With TASK, we obtain for metaboric acid (space group P1) a theoretical TASK band gap indirectness (E_dir − E_g) of 0.28 eV.